First-principles data

Q: What does PBEsol, fully quasi-harmonic give for L21 ScNi2Al?
A: The mean linear thermal expansion coefficient at 300 K (full QHA, PBEsol) is 13.4 ppm/K.

Q: What does PBEsol, fully quasi-harmonic give for CeRuC2 in Cmcm?
A: The mean linear thermal expansion coefficient at 300 K (full QHA, PBEsol) is 6.5 ppm/K.

Q: What does PBEsol, fully quasi-harmonic give for Heusler Ni2HfAl in Fm-3m?
A: The mean linear thermal expansion coefficient at 300 K (full QHA, PBEsol) is 11.4 ppm/K.